{"formula": "Fe_Ga centre near the interface of Al2O3-capped GaN(0001)", "case": "3.4 Å into the GaN from its (0001) gallium-face interface with Al2O3 (interface 1)", "xc": "r2SCAN", "remark": "one site in one model", "transition level above valence band of GaN (+1/0) [eV]": 0.00}
{"formula": "Si on N's site with added H near the interface of Si3N4 on the polar faces of GaN", "case": "3.9 Å into the GaN from its (0001) gallium-face interface with Si3N4 (interface 1)", "xc": "HSE06", "remark": "one site in one model; includes a wider rearrangement of the stack; its depth differs with its charge; this method missed its lab check", "transition level above valence band of GaN (+4/+3) [eV]": 1.52, "transition level above valence band of GaN (+3/+2) [eV]": 1.63, "transition level above valence band of GaN (+2/+1) [eV]": 2.30, "transition level above valence band of GaN (+1/0) [eV]": 2.48}
{"formula": "missing N atom near the interface of a SiO2 film on GaN(1-100)", "case": "0.5 Å from interface 1 on the GaN side, at a site with 3 Ga and 1 Si nearest neighbours", "xc": "TASK", "remark": "one site in one model; a metastable level in HSE06; the defect moves or rebonds away from this site; includes a wider rearrangement of the stack; the same calculation in HSE06 missed its lab check", "transition level above valence band of GaN (+3/+2) [eV]": 1.64}